First-principles data

* Cu1 Hf5 Pb3 (No. 193), V$_\text{Pb}^{×}$, in the lead-rich limit: r2SCAN meta-GGA unrelaxed E$_{form}$ 3.40 eV
* orthorhombic aluminum molybdate, V$_\text{Mo}^{×}$, Wyckoff position 8d at (0.15, 0.1, 0.38), in the Mo-rich limit: r2SCAN meta-GGA unrelaxed E$_{form}$ 17.61 eV, change in net magnetic moment 2 μB
* monoclinic bismuth titanate, V$_\text{Ti}^{×}$, Wyckoff 2a, (x, y, z) = (0.83, 0.25, 0.49), Ti-rich chemical potentials: r2SCAN meta-GGA unrelaxed E$_{form}$ 16.50 eV
* O5 Si2 Sr1 (No. 64), V$_\text{Si}^{×}$, Wyckoff position 8f (0, 0.01, 0.64), in the Si-rich limit: r2SCAN meta-GGA unrelaxed E$_{form}$ 14.15 eV, change in net magnetic moment 2 μB